Simulation summary

Task: estimate the r²SCAN+rVV10 result for the reaction Si-O + NH3 → Si-NH2 + H-O of one molecule with one Si-O bond in porous organosilicate glass (SiCOH) with two methyl groups to three Si (modelled as Si27C18O45H54) (at one 1.62 Å bond picked as typical, with the attacked Si bonded to 3 O and 1 C, and the leaving O to 2 Si at an angle of 152° to the bond) (remark: not checked against measurements; the glass is a bond-switching model).
Answer: energy of the molecule beside the bond before it reacts (relative to the free gas and the empty glass) -0.38 eV

Task: estimate the PBEsol on r²SCAN geometries result for vacancy-mediated Ta diffusion in dititanium nitride (Ti2N) (space group #136) (on Ti's site, paired with a vacancy of Ti) (remark: not checked against measurements; activation energies built on it missed their lab check).
Answer: migration barrier (in all three dimensions) 3.12 eV and top of the highest hop in which the guest moves (above the lowest guest-vacancy pair) 3.12 eV